Simulation summary

S replacing Si at the (011) twin boundary in NiSi with the MnP structure, lowest-energy site, one solute atom per 0.66 nm² by r²SCAN => distance between the sulfur solute and its closest nickel neighbor 2.21 Å, distance between the sulfur solute and its closest silicon neighbor 2.65 Å, net Bader charge of the S solute -0.66 e, site volume of the S solute from Voronoi tessellation 12.5 Å³
adsorbed CO on N/Ti-terminated TiN(100) by detailed balance with unit sticking on rev-vdW-DF2 (remark: this method missed its lab check on binding energies) => log10 k_des (s⁻¹) at 200 °C 6.9, log10 k_des (s⁻¹) at 300 °C 8.3, log10 k_des (s⁻¹) at 400 °C 9.3
acac adsorbed on Co/Si-terminated CoSi(100) precovered with 15.4 Si per nm², 1.56 nm² cell, acac: acetylacetonate by optB88-vdW//rev-vdW-DF2 (remark: the same calculation in rev-vdW-DF2 missed its lab check on clean surfaces; the surface itself rearranges; an adsorbed state may be short-lived; the layer is metastable) => E_f [CH4(g)/H2O(g)/H2(g) reference] 3.38 eV
β-silicon carbide, H at the C position (HC), charge state +3, free-carrier scattering neglected, defect concentration 1 × 10²⁰ cm⁻³ by r²SCAN + T-matrix and Boltzmann transport (remark: this method missed its lab check on dopants that give free carriers; rough, as an atom is too loosely held to be harmonic) => mean phonon-defect scattering rate at 2 THz (mass perturbation only) 0.0096 ns⁻¹, mean phonon-defect scattering rate at 3 THz (mass perturbation only) 0.049 ns⁻¹, mean phonon-defect scattering rate at 4 THz (mass perturbation only) 0.15 ns⁻¹, mean phonon-defect scattering rate at 6 THz (mass perturbation only) 0.77 ns⁻¹, mean phonon-defect scattering rate at 8 THz (mass perturbation only) 2.8 ns⁻¹, mean phonon-defect scattering rate at 12 THz (mass perturbation only) 6.0 ns⁻¹